DFT results

MgHg4Se2S2Te [C2] by r2SCAN -> excess enthalpy over a mechanical mixture of I$\bar{4}$m2 MgHg$_4$S$_4$Te and I$\bar{4}$m2 MgHg$_4$Se$_4$Te -8.891 meV/atom